symmetric W(110)/a-Al2O3/W(110) capacitor structure, int. 2
functional: PBEsol
remark: one small model of the interface; the same calculation in HSE06 failed its lab check
electron injection barrier from the gate Fermi level into the oxide conduction band: 0.73 eV

stack of monoclinic HfO2(010) between Pt(111) electrodes, int. 2
functional: HSE06
remark: one small model of the interface; run without spin; this method failed its lab check
electron injection barrier from the gate Fermi level into the oxide conduction band: 2.59 eV

stack of amorphous SiO2 between Ru(0001) electrodes with 1.1 extra O atoms/nm², int. 2
functional: PBEsol
remark: one small model of the interface; the same calculation in HSE06 failed its lab check
electron injection barrier from the gate Fermi level into the oxide conduction band: 2.64 eV

a stack of monoclinic HfO2(001) between TaC(001) electrodes, interface 2
functional: PBEsol
remark: one small model of the interface; the same calculation in HSE06 failed its lab check
electron injection barrier from the gate Fermi level into the oxide conduction band: 0.52 eV

TiN-electrode MIM stack, TiN(001)/a-ZrO2/TiN(001), int. 2
functional: r²SCAN
remark: one small model of the interface; the same calculation in HSE06 failed its lab check
electron injection barrier from the gate Fermi level into the oxide conduction band: 0.61 eV

a stack of orthorhombic Hf0.5Zr0.5O2 between W(001) electrodes with 6.0 more O per nm², interface 2
functional: r²SCAN
remark: one small model of the interface; the same calculation in HSE06 failed its lab check
electron injection barrier from the gate Fermi level into the oxide conduction band: 1.69 eV

symmetric W(110)/a-HfO2/W(110) capacitor structure, int. 2
functional: r²SCAN
remark: one small model of the interface; the same calculation in HSE06 failed its lab check
electron injection barrier from the gate Fermi level into the oxide conduction band: 1.14 eV

symmetric Pt(111)/a-Al2O3/Pt(111) capacitor structure, int. 2
functional: LAK
remark: one small model of the interface; run without spin; the same calculation in HSE06 failed its lab check
electron injection barrier from the gate Fermi level into the oxide conduction band: 2.13 eV

stack of monoclinic HfO2(010) between Mo(110) electrodes with 5.6 more O per nm², int. 2
functional: PBEsol
remark: one small model of the interface; the same calculation in HSE06 failed its lab check
electron injection barrier from the gate Fermi level into the oxide conduction band: 0.95 eV

TaN-electrode MIM stack, TaN(001)/a-HfO2/TaN(001), int. 2
functional: HSE06
remark: one small model of the interface; this method failed its lab check
electron injection barrier from the gate Fermi level into the oxide conduction band: 1.11 eV

stack of amorphous Al2O3 between Mo(110) electrodes with 6.2 extra O atoms/nm², int. 1
functional: LAK
remark: one small model of the interface; the same calculation in HSE06 failed its lab check
electron injection barrier from the gate Fermi level into the oxide conduction band: 1.50 eV

stack of monoclinic HfO2(010) between TiN(001) electrodes, int. 1
functional: PBEsol
remark: one small model of the interface; the same calculation in HSE06 failed its lab check
electron injection barrier from the gate Fermi level into the oxide conduction band: 0.65 eV

stack of amorphous SiO2 between W(110) electrodes with 1.8 extra O atoms/nm², int. 2
functional: LAK
remark: one small model of the interface; the same calculation in HSE06 failed its lab check
electron injection barrier from the gate Fermi level into the oxide conduction band: 2.33 eV

a stack of amorphous Ta2O5 between TiN(001) electrodes, interface 2
functional: PBEsol
remark: one small model of the interface; the same calculation in HSE06 failed its lab check
electron injection barrier from the gate Fermi level into the oxide conduction band: 0.56 eV

TiN-electrode MIM stack, TiN(001)/a-Al2O3/TiN(001), int. 1
functional: LAK
remark: one small model of the interface; the same calculation in HSE06 failed its lab check
electron injection barrier from the gate Fermi level into the oxide conduction band: 0.28 eV

a stack of amorphous Al2O3 between TaN(001) electrodes with 4.8 more O per nm², interface 2
functional: LAK
remark: one small model of the interface; the same calculation in HSE06 failed its lab check
electron injection barrier from the gate Fermi level into the oxide conduction band: 1.76 eV